DFT results

amorphous InGaZnO4, O atom (neighbours Ga at 1.97 Å (which has 5 O), Zn at 2.11 Å (5 O), In at 2.16 Å (5 O), In at 2.33 Å (4 O); 3.54 Å from the defect) at an O vacancy (charge 0; the missing O was bonded to 2 In, 1 Ga and 1 Zn; nearest metals In at 1.9 Å, Zn at 2.0 Å, Ga at 2.0 Å, In at 2.1 Å and Zn at 3.3 Å) | r2SCAN with half a core hole (remark: such values missed their lab check; a learned potential made the glass) | O K-edge absorption onset shift relative to the same atom without the defect -0.19 eV | E$_{centroid}$(with defect) − E$_{centroid}$(without defect) for the same atom's O K-edge absorption -0.20 eV
amorphous 1:3:2 indium-gallium-zinc oxide, O atom (neighbours Ga at 1.93 Å (which has 4 O), Ga at 1.96 Å (3 O), Ga at 2.01 Å (4 O), In at 2.41 Å (5 O); 2.36 Å from the defect) at an O vacancy (charge 0; the missing O was bonded to 3 Ga; nearest metals Ga at 1.4 Å, Ga at 1.7 Å, Ga at 2.1 Å, Ga at 3.5 Å and Ga at 3.5 Å) | r2SCAN with a full core hole (remark: such values missed their lab check; a learned potential made the glass) | O K-edge absorption onset shift relative to the same atom without the defect -0.21 eV | E$_{centroid}$(with defect) − E$_{centroid}$(without defect) for the same atom's O K-edge absorption -0.31 eV
amorphous 5:1:3 indium-gallium-zinc oxide, O atom (of those within 4 Å) whose 1s level changes most at an O vacancy (charge +2) | r2SCAN with a full core hole (remark: such values missed their lab check; a learned potential made the glass; some sites aren't minima in HSE06; some sites include a lasting rearrangement of the glass) | mean shift of the O K-edge absorption onset relative to the same atom in the defect-free structure (16 sites) -0.29 eV | minimum signed shift among 16 sites of the O K-edge NEXAFS onset from that of the same atom in the defect-free cell -0.90 eV | O K-edge absorption onset shift relative to the same atom without the defect, maximum over 16 sites 0.13 eV | O K-edge onset shift std. dev. (1σ, 16 sites) 0.30 eV | ΔE$_{onset}$ at the O K absorption edge (same atom, with defect minus without), mean over the 3 sites with 2 In + 2 Zn coordination -0.65 eV | ΔE$_{onset}$ at the O K absorption edge (same atom, with defect minus without), mean over the 4 sites with 3 In + 1 Zn coordination -0.07 eV
amorphous 5:1:6 indium-gallium-zinc oxide, O atom (neighbours Zn at 2.06 Å (which has 4 O), In at 2.09 Å (4 O), In at 2.12 Å (5 O); 2.04 Å from the defect) at an O vacancy (charge +2; the missing O was bonded to 4 In; nearest metals In at 1.8 Å, In at 2.2 Å, In at 2.2 Å, In at 2.8 Å and In at 3.6 Å) | r2SCAN with half a core hole (remark: such values missed their lab check; a learned potential made the glass; includes a lasting rearrangement of the glass) | O K-edge absorption onset shift relative to the same atom without the defect -0.95 eV | E$_{centroid}$(with defect) − E$_{centroid}$(without defect) for the same atom's O K-edge absorption -0.54 eV
amorphous 4:2:3 indium-gallium-zinc oxide, O atom (neighbours Ga at 1.81 Å (which has 4 O), Ga at 1.87 Å (4 O), Ga at 1.91 Å (4 O); 2.42 Å from the defect) at an O vacancy (charge +2; the missing O was bonded to 2 In and 2 Ga; nearest metals Ga at 2.3 Å, In at 2.3 Å, Ga at 2.6 Å, In at 2.6 Å and In at 3.4 Å) | r2SCAN with half a core hole (remark: such values missed their lab check; a learned potential made the glass) | O K-edge absorption onset shift relative to the same atom without the defect 0.37 eV | E$_{centroid}$(with defect) − E$_{centroid}$(without defect) for the same atom's O K-edge absorption -0.09 eV
a-In$_2$O$_3$, O atom (of a hydroxyl; neighbours In at 2.23 Å (which has 6 O), In at 2.28 Å (6 O), In at 2.38 Å (6 O), In at 2.58 Å (6 O); H at 0.970 Å; 0.97 Å from the defect) at interstitial H (charge +1; as a hydroxyl; nearest metals In at 2.5 Å, In at 2.5 Å, In at 2.6 Å, In at 2.7 Å and In at 2.8 Å) | r2SCAN with a full core hole (remark: such values missed their lab check; a learned potential made the glass) | O K-edge absorption onset shift relative to the same atom without the defect 2.22 eV | E$_{centroid}$(with defect) − E$_{centroid}$(without defect) for the same atom's O K-edge absorption 1.09 eV
amorphous In-Zn oxide (In:Zn = 1:3), O atom (neighbours Zn at 1.91 Å (which has 3 O), Zn at 2.00 Å (4 O), Zn at 2.01 Å (4 O), In at 2.14 Å (5 O); 3.08 Å from the defect) at an O vacancy (charge +2; the missing O was bonded to 2 In and 2 Zn; nearest metals In at 2.2 Å, Zn at 2.5 Å, Zn at 2.5 Å, In at 2.7 Å and In at 3.2 Å) | r2SCAN with half a core hole (remark: such values missed their lab check; a learned potential made the glass) | O K-edge absorption onset shift relative to the same atom without the defect 0.23 eV | E$_{centroid}$(with defect) − E$_{centroid}$(without defect) for the same atom's O K-edge absorption 0.07 eV
amorphous 1:2:1 indium-gallium-zinc oxide, O atom (neighbours Ga at 1.86 Å (which has 5 O), Zn at 1.88 Å (4 O), In at 2.20 Å (5 O); 3.08 Å from the defect) at an O vacancy (charge 0; the missing O was bonded to 3 In; nearest metals In at 1.8 Å, In at 2.0 Å, In at 2.6 Å, Ga at 3.4 Å and Ga at 4.0 Å) | r2SCAN with a full core hole (remark: such values missed their lab check; a learned potential made the glass; includes a lasting rearrangement of the glass) | O K-edge absorption onset shift relative to the same atom without the defect -0.36 eV | E$_{centroid}$(with defect) − E$_{centroid}$(without defect) for the same atom's O K-edge absorption 0.06 eV
amorphous In-Ga-Zn oxide (In:Ga:Zn = 1:3:6), O atom (neighbours Ga at 1.83 Å (which has 4 O), Zn at 2.05 Å (4 O), Zn at 2.20 Å (4 O), In at 2.24 Å (5 O); 3.28 Å from the defect) at an O vacancy (charge +2; the missing O was bonded to 1 Ga and 3 Zn; nearest metals Zn at 2.1 Å, Zn at 2.4 Å, Ga at 2.5 Å, Ga at 2.9 Å and Zn at 3.2 Å) | r2SCAN with half a core hole (remark: such values missed their lab check; a learned potential made the glass; the structure isn't a minimum in HSE06; includes a lasting rearrangement of the glass) | O K-edge absorption onset shift relative to the same atom without the defect 0.06 eV | E$_{centroid}$(with defect) − E$_{centroid}$(without defect) for the same atom's O K-edge absorption -0.10 eV
amorphous In-Ga-Zn oxide (In:Ga:Zn = 3:1:2), O atom (neighbours Ga at 1.88 Å (which has 3 O), Zn at 1.96 Å (4 O), In at 2.24 Å (5 O), Zn at 2.31 Å (4 O); 2.24 Å from the defect) at an O vacancy (charge 0; the missing O was bonded to 2 In, 1 Ga and 1 Zn; nearest metals Ga at 1.5 Å, In at 1.9 Å, Zn at 2.0 Å, In at 2.6 Å and Ga at 3.0 Å) | r2SCAN with a full core hole (remark: such values missed their lab check; a learned potential made the glass) | O K-edge absorption onset shift relative to the same atom without the defect -0.15 eV | E$_{centroid}$(with defect) − E$_{centroid}$(without defect) for the same atom's O K-edge absorption -0.43 eV
amorphous 2:1:2 indium-gallium-zinc oxide, O atom (neighbours Ga at 1.79 Å (which has 4 O), Ga at 1.88 Å (3 O), Zn at 2.03 Å (6 O); 2.68 Å from the defect) at an O vacancy (charge 0; the missing O was bonded to 1 In and 2 Ga; nearest metals Ga at 1.2 Å, In at 1.9 Å, Ga at 2.1 Å, Ga at 3.3 Å and Zn at 3.4 Å) | r2SCAN with a full core hole (remark: such values missed their lab check; a learned potential made the glass; it may ionize in a larger cell) | O K-edge absorption onset shift relative to the same atom without the defect -0.57 eV | E$_{centroid}$(with defect) − E$_{centroid}$(without defect) for the same atom's O K-edge absorption 0.06 eV
amorphous indium-gallium oxide (3:1 In:Ga), O atom (of a hydroxyl; neighbours In at 2.13 Å (which has 6 O), In at 2.27 Å (6 O), In at 2.30 Å (6 O); H at 1.003 Å; 1.0 Å from the defect) at interstitial H (charge +1; as a hydroxyl; nearest metals In at 2.5 Å, In at 2.7 Å, In at 2.7 Å, In at 2.9 Å and In at 3.0 Å) | r2SCAN with a full core hole (remark: such values missed their lab check; a learned potential made the glass; includes a lasting rearrangement of the glass) | O K-edge absorption onset shift relative to the same atom without the defect 2.07 eV | E$_{centroid}$(with defect) − E$_{centroid}$(without defect) for the same atom's O K-edge absorption 1.16 eV
amorphous 2:1:1 indium-gallium-zinc oxide, O atom (of a hydroxyl; neighbours Zn at 2.01 Å (which has 4 O), In at 2.22 Å (6 O), In at 2.37 Å (7 O); H at 0.967 Å; 0.97 Å from the defect) at interstitial H (charge +1; as a hydroxyl; nearest metals Zn at 2.3 Å, In at 2.6 Å, In at 2.7 Å, In at 2.9 Å and In at 2.9 Å) | LAK with a full core hole on r2SCAN geometries (remark: such values missed their lab check; a learned potential made the glass) | O K-edge absorption onset shift relative to the same atom without the defect 1.57 eV | E$_{centroid}$(with defect) − E$_{centroid}$(without defect) for the same atom's O K-edge absorption 0.94 eV
amorphous 4:1:1 indium-gallium-zinc oxide, O atom (of a hydroxyl; neighbours In at 2.20 Å (which has 6 O), Zn at 2.23 Å (4 O), In at 2.33 Å (6 O); H at 0.974 Å; 0.97 Å from the defect) at interstitial H (charge +1; as a hydroxyl; nearest metals In at 2.6 Å, Zn at 2.6 Å, In at 2.7 Å, In at 2.8 Å and Ga at 3.2 Å) | LAK with a full core hole on r2SCAN geometries (remark: such values missed their lab check; a learned potential made the glass) | O K-edge absorption onset shift relative to the same atom without the defect 2.07 eV | E$_{centroid}$(with defect) − E$_{centroid}$(without defect) for the same atom's O K-edge absorption 0.82 eV
amorphous In-Ga-Zn oxide (In:Ga:Zn = 10:1:1), O atom (of those within 4 Å) whose 1s level changes most at an O vacancy (charge +2) | r2SCAN with a full core hole (remark: such values missed their lab check; a learned potential made the glass; some sites aren't minima in HSE06; some sites include a lasting rearrangement of the glass) | mean shift of the O K-edge absorption onset relative to the same atom in the defect-free structure (16 sites) -0.15 eV | minimum signed shift among 16 sites of the O K-edge NEXAFS onset from that of the same atom in the defect-free cell -0.89 eV | O K-edge absorption onset shift relative to the same atom without the defect, maximum over 16 sites 0.29 eV | O K-edge onset shift std. dev. (1σ, 16 sites) 0.38 eV | ΔE$_{onset}$ at the O K absorption edge (same atom, with defect minus without), mean over the 3 sites with 3 In + 1 Zn coordination 0.01 eV | shift of the onset of the O K-edge absorption (relative to the same atom without the defect, mean over the 6 sites where it's bonded to 4 In) -0.11 eV
amorphous 1:1:2 indium-gallium-zinc oxide, O atom (of a hydroxyl; neighbours Zn at 1.93 Å (which has 4 O), Zn at 2.05 Å (5 O), Zn at 2.06 Å (4 O); H at 0.984 Å; 0.98 Å from the defect) at interstitial H (charge +1; as a hydroxyl; nearest metals Zn at 2.3 Å, Zn at 2.6 Å, Zn at 2.6 Å, In at 2.7 Å and In at 2.8 Å) | LAK with a full core hole on r2SCAN geometries (remark: such values missed their lab check; a learned potential made the glass) | O K-edge absorption onset shift relative to the same atom without the defect 1.96 eV | E$_{centroid}$(with defect) − E$_{centroid}$(without defect) for the same atom's O K-edge absorption 0.97 eV
amorphous indium-gallium oxide (1:1 In:Ga), O atom (neighbours Ga at 1.88 Å (which has 3 O), In at 2.12 Å (6 O), In at 2.17 Å (6 O); 3.1 Å from the defect) at an O vacancy (charge 0; the missing O was bonded to 1 In and 2 Ga; nearest metals Ga at 1.5 Å, Ga at 1.6 Å, In at 2.3 Å, In at 3.5 Å and Ga at 3.6 Å) | r2SCAN with a full core hole (remark: such values missed their lab check; a learned potential made the glass; includes a lasting rearrangement of the glass) | O K-edge absorption onset shift relative to the same atom without the defect -0.25 eV | E$_{centroid}$(with defect) − E$_{centroid}$(without defect) for the same atom's O K-edge absorption 0.08 eV
amorphous In-Ga-Zn oxide (In:Ga:Zn = 3:1:1), O atom (neighbours Ga at 1.87 Å (which has 4 O), Ga at 1.91 Å (4 O), In at 2.22 Å (6 O), In at 2.46 Å (6 O); 2.22 Å from the defect) at an O vacancy (charge +2; the missing O was bonded to 1 In and 2 Ga; nearest metals Ga at 2.0 Å, In at 2.1 Å, Ga at 2.3 Å, Zn at 2.7 Å and In at 3.4 Å) | LAK with a full core hole on r2SCAN geometries (remark: such values missed their lab check; a learned potential made the glass) | O K-edge absorption onset shift relative to the same atom without the defect 0.07 eV | E$_{centroid}$(with defect) − E$_{centroid}$(without defect) for the same atom's O K-edge absorption -0.14 eV